Computed values

* amorphous Si$_2$N$_2$O with surface coverages of 1.7 nm⁻² for NH$_2$, 3.4 nm⁻² for OH and 3.4 nm⁻² for NH, reaction O-[C3H9Si]* + MoCl5 → O-MoCl4* + [C3H9Si]Cl at a full inhibitor layer of (dimethylamino)trimethylsilane (bound by SiMe3(NMe2) + H* → SiC3H9* + C2H7N; 2.5 per nm²), less one molecule per cell,, 1.18 nm² cell, gas at 10 Pa: transition-state theory on optB88-vdW//r2SCAN+rVV10 (remark: not checked against measurements; its edge-sharing tetrahedra may be unusually reactive; one patch of a glass that a learned potential made; the slab has a lower form; with estimated vibrations) log10(r$_{net}$ / s⁻¹) per site at 250 °C, competing reactions neglected -17.0, log10(r$_{net}$ / s⁻¹) per site at 400 °C, competing reactions neglected -14.0, log10(r$_{net}$ / s⁻¹) per site at 550 °C, competing reactions neglected -12.0
* bare Cu(111), reaction Hf(MeCp)2Me(OMe) → Hf(MeCp)2(OMe)* + Me* (Hf(MeCp)2Me(OMe) = methoxo(methyl)bis(methylcyclopentadienyl)hafnium) at a full inhibitor layer of ethanol (bound by EtOH → C2H5O* + ½ H2; 4.7 per nm²), 1.48 nm² cell, gas at 10 Pa: transition-state theory on optB88-vdW//r2SCAN+rVV10 (remark: not checked against measurements; a product has no bond to the surface, and might desorb; no saddle was found; the inhibitors move aside, over an unknown barrier; the product can fall back, so it assumes a further step that takes 1 s; the products lie above the transition state; with estimated vibrations) log10(r$_{net}$ / s⁻¹) per site at 150 °C, competing reactions neglected -23.6, log10(r$_{net}$ / s⁻¹) per site at 250 °C, competing reactions neglected -22.0, log10(r$_{net}$ / s⁻¹) per site at 350 °C, competing reactions neglected -20.9
* β-Si3N4(0001) with 6.0 OH and 6.0 NH per nm², reaction O-H* + MoO2Cl2 → O-MoO2Cl* + HCl at a full inhibitor layer of (dimethylamino)trimethylsilane (bound by SiMe3(NMe2) + H* → SiC3H9* + C2H7N; 2.0 per nm²), 1.50 nm² cell, gas at 10 Pa: transition-state theory on HSE06-D3(BJ)//r2SCAN+rVV10 (remark: not checked against measurements; from a constrained structure, not a true saddle; the slab has a lower form; with estimated vibrations) log10(r$_{net}$ / s⁻¹) per site at 250 °C, competing reactions neglected -7.3, log10(r$_{net}$ / s⁻¹) per site at 400 °C, competing reactions neglected -5.7, log10(r$_{net}$ / s⁻¹) per site at 550 °C, competing reactions neglected -4.7
* bare Ru(0001) surface, reaction Ru(dmbd)(CO)3 → Ru(dmbd)(CO)2* + CO* (Ru(dmbd)(CO)3 = tricarbonyl(2,3-dimethylbutadiene)ruthenium) at a full inhibitor layer of trimethoxy(propyl)silane (bound by Si(nPr)(OMe)3 → SiC6H15O3* + ½ H2; 1.9 per nm²), less one molecule per cell,, 1.57 nm² cell, gas at 10 Pa: transition-state theory on rev-vdW-DF2//r2SCAN+rVV10 (remark: not checked against measurements; from a constrained structure, not a true saddle; with estimated vibrations) log10(r$_{net}$ / s⁻¹) per site at 150 °C, competing reactions neglected 4.2, log10(r$_{net}$ / s⁻¹) per site at 250 °C, competing reactions neglected 4.1, log10(r$_{net}$ / s⁻¹) per site at 350 °C, competing reactions neglected 4.1
* non-crystalline TiO$_2$ with 4.1 surface OH groups per square nanometer, reaction [C5H7O2]* + MoO2Cl2 → Cl* + [C5H7O2]MoO2Cl* at a full inhibitor layer of acetylacetone (enol) (bound by Hacac + OH* → C5H7O2* + H2O; 2.0 per nm²), less one molecule per cell,, 1.46 nm² cell, gas at 10 Pa: transition-state theory on r2SCAN+rVV10 (remark: not checked against measurements; one patch of a glass that a learned potential made; the product can fall back, so it assumes a further step that takes 1 s; with estimated vibrations) log10(r$_{net}$ / s⁻¹) per site at 250 °C, competing reactions neglected -4.7, log10(r$_{net}$ / s⁻¹) per site at 400 °C, competing reactions neglected -6.6, log10(r$_{net}$ / s⁻¹) per site at 550 °C, competing reactions neglected -7.8
* bare (100) face of TiN, reaction [C4H9O3P]H* + RuCp2 → [C4H9O3P]Ru(C5H5)* + CpH (RuCp2 = bis(cyclopentadienyl)ruthenium) at a full inhibitor layer of butylphosphonic acid (bound by BuPO3H2 → PC4H10O3* + ½ H2; 5.6 per nm²), less one molecule per cell,, 1.78 nm² cell, gas at 10 Pa: transition-state theory on r2SCAN+rVV10 (remark: not checked against measurements; with estimated vibrations) log10(r$_{net}$ / s⁻¹) per site at 150 °C, competing reactions neglected -25.9, log10(r$_{net}$ / s⁻¹) per site at 250 °C, competing reactions neglected -20.9, log10(r$_{net}$ / s⁻¹) per site at 350 °C, competing reactions neglected -17.4
* amorphous Al2O3 with 7.2 OH per nm², reaction [C4H12NSi]* + Mo(CO)6 → [C4H12NSi]Mo(CO)5* + CO at a full inhibitor layer of bis(dimethylamino)dimethylsilane (bound by SiMe2(NMe2)2 + H* → SiC4H12N* + C2H7N; 1.8 per nm²), 1.11 nm² cell, gas at 10 Pa: transition-state theory on optB88-vdW//r2SCAN+rVV10 (remark: not checked against measurements; an unconfirmed saddle; one patch of a glass that a learned potential made; the slab has a lower form; with estimated vibrations) log10(r$_{net}$ / s⁻¹) per site at 150 °C, competing reactions neglected -16.0, log10(r$_{net}$ / s⁻¹) per site at 250 °C, competing reactions neglected -13.2, log10(r$_{net}$ / s⁻¹) per site at 350 °C, competing reactions neglected -11.2
* bare W(110) surface, reaction Hf(MeCp)2Me(OMe) → C14H19HfO* + H* (by C-H scission; Hf(MeCp)2Me(OMe) = methoxo(methyl)bis(methylcyclopentadienyl)hafnium) at a full inhibitor layer of acetic acid (bound by AcOH → C2H3O2* + ½ H2; 7.4 per nm²), 1.48 nm² cell, gas at 10 Pa: transition-state theory on r2SCAN+rVV10 (remark: not checked against measurements; from a constrained structure, not a true saddle; the final products' energy is unknown; the inhibitors move aside, over an unknown barrier; with estimated vibrations) log10(r$_{net}$ / s⁻¹) per site at 150 °C, competing reactions neglected -51.3, log10(r$_{net}$ / s⁻¹) per site at 250 °C, competing reactions neglected -42.4, log10(r$_{net}$ / s⁻¹) per site at 350 °C, competing reactions neglected -36.2
* non-crystalline HfO$_2$ with 6.7 surface OH groups per square nanometer, reaction [C5H7O2]* + HfI4 → I* + [C5H7O2]HfI3* at a full inhibitor layer of acetylacetone (enol) (bound by Hacac + OH* → C5H7O2* + H2O; 3.3 per nm²), less one molecule per cell,, 1.19 nm² cell, gas at 10 Pa: transition-state theory on rev-vdW-DF2//r2SCAN+rVV10 (remark: not checked against measurements; from a constrained structure, not a true saddle; one patch of a glass that a learned potential made; the constraint may raise the top; the product can fall back, so it assumes a further step that takes 1 s; with estimated vibrations) log10(r$_{net}$ / s⁻¹) per site at 150 °C, competing reactions neglected -18.3, log10(r$_{net}$ / s⁻¹) per site at 250 °C, competing reactions neglected -17.6, log10(r$_{net}$ / s⁻¹) per site at 350 °C, competing reactions neglected -17.2
* methylated amorphous SiO2 (a model of SiOCH), with 2.8 Si-CH3 and 1.4 OH per nm², reaction O-H* + Ru(tmm)(CO)3 → O-Ru(CO)3(tmm·H)* (Ru(tmm)(CO)3 = tricarbonyl(trimethylenemethane)ruthenium) at a full inhibitor layer of (dimethylamino)dimethyl(octyl)silane (bound by SiMe2(nOct)(NMe2) + H* → SiC10H23* + C2H7N; 0.7 per nm²), 1.45 nm² cell, gas at 10 Pa: transition-state theory on rev-vdW-DF2//r2SCAN+rVV10 (remark: not checked against measurements; one patch of a glass that a learned potential made; the product can fall back, so it assumes a further step that takes 1 s; the slab may have a lower form; with estimated vibrations) log10(r$_{net}$ / s⁻¹) per site at 150 °C, competing reactions neglected -31.9, log10(r$_{net}$ / s⁻¹) per site at 250 °C, competing reactions neglected -28.5, log10(r$_{net}$ / s⁻¹) per site at 350 °C, competing reactions neglected -26.2
* Si(100)-(2×1):OH,H (one pair per dimer, OH confined to one side of the dimer row), reaction O-[C3H9Si]* + MoO2Cl2 → O-MoOCl2(O[C3H9Si])* at a full inhibitor layer of (dimethylamino)trimethylsilane (bound by SiMe3(NMe2) + H* → SiC3H9* + C2H7N; 3.4 per nm²), less one molecule per cell,, 1.18 nm² cell, gas at 10 Pa: transition-state theory on r2SCAN+rVV10 (remark: not checked against measurements; the product can fall back, so it assumes a further step that takes 1 s; with estimated vibrations) log10(r$_{net}$ / s⁻¹) per site at 250 °C, competing reactions neglected -8.7, log10(r$_{net}$ / s⁻¹) per site at 400 °C, competing reactions neglected -9.2, log10(r$_{net}$ / s⁻¹) per site at 550 °C, competing reactions neglected -10.1
* amorphous Ta2O5 with 4.7 OH per nm², reaction O-H* + MoO2Cl2 → O-MoOCl2(OH)* at a full inhibitor layer of ethanol (bound by EtOH + OH* → C2H5O* + H2O; 4.7 per nm²), less one molecule per cell,, 1.27 nm² cell, gas at 10 Pa: transition-state theory on HSE06-D3(BJ)//r2SCAN+rVV10 (remark: not checked against measurements; one patch of a glass that a learned potential made; the product can fall back, so it assumes a further step that takes 1 s; the slab has a lower form; with estimated vibrations) log10(r$_{net}$ / s⁻¹) per site at 250 °C, competing reactions neglected -8.0, log10(r$_{net}$ / s⁻¹) per site at 400 °C, competing reactions neglected -9.3, log10(r$_{net}$ / s⁻¹) per site at 550 °C, competing reactions neglected -10.1